First-principles data

BiCl₄K (#15) | r²SCAN+rVV10 | mean energy of the filled chlorine 3p states measured from the valence band edge: -1.52 eV
KLi2AgBr4 (I-42m) | r²SCAN+rVV10 | energy above the hull (EAH): 90 meV per atom | cohesive energy (E_coh): 3.04 eV per atom | mass per unit volume: 3.28 g/cm3
Al₄Au₃La₂Si₂ (#65) | r2SCAN meta-GGA | 5d-projected local density of states at the Fermi level per eV per lanthanum atom: 0.66 | 4f-projected local density of states at the Fermi level per eV per lanthanum atom: 0.072 | 5d-projected local density of states at the Fermi level per eV per gold atom: 0.062 | 3p-projected local density of states at the Fermi level per eV per aluminum atom: 0.29 | 3p-projected local density of states at the Fermi level per eV per silicon atom: 0.18
KLi2AgI4 (I-42m) | r²SCAN+rVV10 | ⟨q_Bader⟩(K): 0.83 e | ⟨q_Bader⟩(Li): 0.91 e | ⟨q_Bader⟩(Ag): 0.32 e | ⟨q_Bader⟩(I): -0.74 e
RbAc2NpO6(O2) (P2/m) | r2SCAN meta-GGA | electron band mass: 5.80 m_0
Mn₃NiP₂ (#26) | r2SCAN meta-GGA | relative change in magnetic moment per unit volumetric strain, (dM/M)/(dV/V): 1.16 | bulk modulus (K): 97.5 GPa
CeSb (#123) | r²SCAN+rVV10 | magnitude of the Ce spin magnetic moment with spin-orbit coupling: 1.19 Bohr magnetons
Ba₃IrMgO₆ (#167) | r2SCAN meta-GGA | Ir atomic magnetic moment μ(Ir): 0.47 Bohr magnetons
CuLa₅Ni₄O₂₀Sr₅ (#1) | r²SCAN+U | magnetic polarization J: 0.051 T
Nb₆NiSn₂ (#189) | r2SCAN meta-GGA | Nb 4d orbital occupancy per atom: 4.3 | barycentre of the filled part of the Nb 4d band referenced to the Fermi energy: -2.07 eV | Ni 3d orbital occupancy per atom: 8.6 | barycentre of the filled part of the Ni 3d band referenced to the Fermi energy: -3.02 eV | Sn 5s orbital occupancy per atom: 1.2 | barycentre of the filled part of the Sn 5s band referenced to the Fermi energy: -8.39 eV
Br₂Cl₂Rb₆Se (#12) | HSE06 hybrid DFT | calculated bandgap energy: 2.5 eV
FeKLuO₃ (#63) | r²SCAN+U | m*_DOS (electrons): 0.63 m_0 | effective DOS Nc (T = 300 K): 1.2e+19 cm⁻³ | CB1–CB2 separation within the CBM spin channel: 0.66 eV | mh*: 19 m_0 | density-of-states mass md* for holes: 23 m_0 | VB effective density of states at 300 K: 2.7e+21 cm⁻³
Sr2Pd3Ge2 (C2/m) | r2SCAN meta-GGA | bulk elastic modulus: 65 GPa
ClF₆O₂Ru (#13) | r²SCAN+rVV10 | calculated minimum direct band gap: 1.32 eV
GaInScY (#99) | r2SCAN meta-GGA | real part ε1 of the complex permittivity for 633 nm light: -0.59 | ε2 at 633 nm: 25
AuMn₂NNi (#123) | r2SCAN meta-GGA | 450 nm reflectance: 45 % | 550 nm reflectance: 52 % | 633 nm reflectance: 46 % | 650 nm reflectance: 46 %
AlIn₄Mg₃ (#139) | r2SCAN meta-GGA | 5s-projected local density of states at the Fermi level per eV per indium atom: 0.11 | 5p-projected local density of states at the Fermi level per eV per indium atom: 0.38 | 3p-projected local density of states at the Fermi level per eV per aluminum atom: 0.24
CoLi₄O₆Pt (#5) | r²SCAN+U | ⟨q_Bader⟩(Li): 0.90 e | ⟨q_Bader⟩(Co): 1.65 e | ⟨q_Bader⟩(Pt): 1.56 e | ⟨q_Bader⟩(O): -1.14 e
CuNbPdRh (#119) | r2SCAN meta-GGA | imaginary part of the interband dielectric function at 0.5 eV: 5.3 | imaginary part of the interband dielectric function at 0.75 eV: 12 | imaginary part of the interband dielectric function at 1 eV: 22 | imaginary part of the interband dielectric function at 1.25 eV: 34 | imaginary part of the interband dielectric function at 1.5 eV: 31 | imaginary part of the interband dielectric function at 2 eV: 33
SeSn₂Te (#166) | r²SCAN+rVV10 | shear modulus G: 31.9 GPa | tensile modulus: 79.1 GPa | Poisson's ratio: 0.24 | mass per unit volume: 6.32 g/cm3 | bulk modulus (K): 50.6 GPa | universal anisotropy index A^U: 2.1
AlCMo₂ (#160) | r2SCAN meta-GGA | ⟨q_Bader⟩(Mo): 0.40 e | ⟨q_Bader⟩(Al): 0.61 e | ⟨q_Bader⟩(C): -1.42 e
C₁₂H₁₆ClN (#4) | r²SCAN+rVV10 shifted to the HSE06 gap | refractive index n (λ → ∞): 1.66 | clamped-ion dielectric permittivity ε(∞): 2.76 | RI at 589 nm: 1.69 | Δn (long-wavelength limit): 0.197 | birefringence value (Δn) at λ = 589 nm: 0.218 | Abbe number: 32
C₆H₄CuN₅ (#2) | r²SCAN+rVV10 shifted to the HSE06 gap | threshold energy for direct absorption of 1 per micrometer: 3.08 eV | calculated absorption onset energy minus bandgap: 0.02 eV | threshold energy for direct absorption of 10 per micrometer: 3.22 eV | direct absorption coefficient at 589 nm: 0.00 per μm | ideal solar cell efficiency η (thickness L = 0.5 μm, direct absorption): 3.6 %
AgGaSr₂ (#38) | r2SCAN meta-GGA | 11 component of the elastic stiffness tensor in Voigt notation: 55.3 GPa | 12 component of the elastic stiffness tensor in Voigt notation: 25.9 GPa | 13 component of the elastic stiffness tensor in Voigt notation: 21.5 GPa | 22 component of the elastic stiffness tensor in Voigt notation: 33.7 GPa | 23 component of the elastic stiffness tensor in Voigt notation: 25.0 GPa | 33 component of the elastic stiffness tensor in Voigt notation: 41.1 GPa
IrLa₂Sn (#63) | r2SCAN meta-GGA | volume per atom: 29 A^3/atom
ScZr5Au6 (Cm) | r2SCAN meta-GGA | magnetic polarization J: 0.060 T | P(EF): 10 %
Ba₂HfO₆Y (#225) | r2SCAN meta-GGA | shear modulus G: 68.6 GPa | tensile modulus: 175 GPa | Poisson's ratio: 0.27 | mass per unit volume: 6.67 g/cm3 | bulk modulus (K): 128 GPa | universal anisotropy index A^U: 0.51
YMn3Ni2 (Cmmm) | r2SCAN meta-GGA | zz component of the Y electric-field-gradient tensor in its principal axis system: 5.20 ×10²¹ V/m² | asymmetry parameter η of the Y EFG tensor: 0.24 | zz component of the Ni electric-field-gradient tensor in its principal axis system: -0.75 ×10²¹ V/m² | asymmetry parameter η of the Ni EFG tensor: 0.75 | absolute value of eQV_zz/h at the nickel nucleus: 2.93 MHz | highest pure quadrupole resonance frequency of nickel: 1.60 MHz
C₈H₇NO₃S (#11) | r²SCAN+rVV10 | 11 component of the elastic stiffness tensor in Voigt notation: 13.4 GPa | 12 component of the elastic stiffness tensor in Voigt notation: 7.8 GPa | 13 component of the elastic stiffness tensor in Voigt notation: 7.9 GPa | 22 component of the elastic stiffness tensor in Voigt notation: 19.9 GPa | 23 component of the elastic stiffness tensor in Voigt notation: 5.9 GPa | 33 component of the elastic stiffness tensor in Voigt notation: 25.8 GPa
Sr2TiPt4Ge3 (P-4m2) | r2SCAN meta-GGA | E_form: -0.9 eV per atom
Pd₃S₄ (#227) | r2SCAN meta-GGA | real part ε1 of the complex permittivity for 633 nm light: -7.1 | ε2 at 633 nm: 23
K₂O₄Zn₃ (#15) | r2SCAN meta-GGA | ⟨q_Bader⟩(K): 0.83 e | ⟨q_Bader⟩(Zn): 1.22 e | ⟨q_Bader⟩(O): -1.33 e